Calculated properties

NbVFe₂Sb₂ (P4̄m2) was studied in RPA@r2SCAN, where its energy relative to the composition-weighted average of NbFeSb and VFeSb in their F4̄3m forms equals 3.604 meV per atom.